With r2SCAN+rVV10, we obtain for C12H8CuN2O4 (Cc) a mean Bader charge (N) of -1.31 e, a mean Bader charge (H) of 0.11 e, a mean Bader charge (Cu) of 1.20 e, a mean Bader charge (C) of 0.46 e and a mean Bader charge (O) of -1.24 e. Calculations on C8H16N4O5 (P2_1) with r2SCAN+rVV10 yield a mean Bader charge (C) of 0.73 e, a mean Bader charge (H) of 0.35 e, a mean Bader charge (O) of -1.27 e and a mean Bader charge (N) of -1.29 e. With r2SCAN+rVV10, we obtain for C17H16O2S (P-1) a mean Bader charge (C) of -0.04 e, a mean Bader charge (H) of 0.05 e, a mean Bader charge (O) of -1.38 e and a mean Bader charge (S) of 2.64 e. With r2SCAN meta-GGA, we obtain for RbNa2PO4 (I-42m) a mean Bader charge (Rb) of 0.85 e, a mean Bader charge (Na) of 0.88 e, a mean Bader charge (P) of 3.84 e and a mean Bader charge (O) of -1.61 e. Calculations on Ba2HgBiP (P2_1/m) with r2SCAN+rVV10 yield a mean Bader charge (Ba) of 1.34 e, a mean Bader charge (Hg) of -0.37 e, a mean Bader charge (Bi) of -0.92 e and a mean Bader charge (P) of -1.39 e. With r2SCAN+rVV10, we obtain for C7H15ClN2O (P2_1) a mean Bader charge (C) of 0.35 e, a mean Bader charge (H) of 0.12 e, a mean Bader charge (O) of -1.18 e, a mean Bader charge (N) of -1.18 e and a mean Bader charge (Cl) of -0.78 e. Calculations on K4Ge9O20 (I41/a) with r2SCAN meta-GGA yield a mean Bader charge (K) of 0.88 e, a mean Bader charge (Ge) of 2.52 e and a mean Bader charge (O) of -1.31 e. With r2SCAN meta-GGA, we obtain for CaPdIn (Pnma) a mean Bader charge (Ca) of 1.38 e, a mean Bader charge (Pd) of -1.29 e and a mean Bader charge (In) of -0.08 e.